crystal & case & functional & remark & result \\
\hline
substitutional Cl on the O site in amorphous In-Zn-O (In:Zn = 5:1) & at an O site originally bonded to Zn at 1.90 Å, In at 2.09 Å, In at 2.22 Å, Fermi level at the conduction band minimum, against ½Cl2 and ½O2 & HISS & a learned potential made the glass; not checked against measurements; one site in one model & formation energy (charge +1) 1.10 eV \\
amorphous SiO$_{2}$ with 4.1 OH/nm² & reaction O-H* + Mo(NtBu)2(NMe2)2 → O-Mo(NtBu)2(NMe2)* + HNMe2 (Mo(NtBu)2(NMe2)2 = bis(tert-butylimido)bis(dimethylamido)molybdenum) at a full inhibitor layer of (dimethylamino)trimethylsilane (bound by SiMe3(NMe2) + H* → SiC3H9* + C2H7N; 2.8 per nm²), less one molecule per cell,, 1.45 nm² cell & ωB97M-V//r2SCAN+rVV10 & not checked against measurements; one patch of a glass that a learned potential made; the slab has a lower form & transition-state energy (relative to the separated reactants) -0.79 eV; activation barrier (from the adsorbed state) 0.07 eV; reaction energy (from the separated reactants to the adsorbed products) -1.50 eV; reaction energy (from the separated reactants to the separated products) -0.94 eV \\
clean Ru(0001) & H2 adsorbed on a full inhibitor layer of hexafluoroacetylacetone (enol) (bound by Hhfac → C5HO2F6* + ½ H2; 2.5 per nm²), 1.57 nm² cell & rev-vdW-DF2//r2SCAN+rVV10 & r2SCAN+rVV10 missed its lab check on layers' densities and losses; the adsorbed molecule has a nearly broken bond & molecular adsorption energy (negative if bound) -0.22 eV \\
the reaction AlCl3* + ScI3* → AlCl3I* + ScI2* on Al/Sc-terminated Al3Sc(111) & - & RPBE//rev-vdW-DF2 & only an estimate, as no saddle converged; further bonds break past the saddle & activation barrier from the separately adsorbed reactants 1.15 eV \\